Simulation summary

InGaZnO4 in a low-density amorphous state at 4.75 g/cm³, H that isn't a hydroxyl's at an O vacancy holding one H (charge 0; with one electron trapped on metals) | HSE06 on r2SCAN geometries (remark: not checked against measurements; a learned potential made the glass; such forms are almost never the stable ones; some sites may ionize in a larger cell; some sites have a separate and much higher structure than the next lower charge's) | isotropic ¹H hyperfine coupling, mean over the 6 sites where it's bonded to 1 In and 1 Ga: 22 MHz | isotropic ¹H hyperfine coupling, mean over the 5 sites where it's bonded to 1 In and 1 Zn: 38 MHz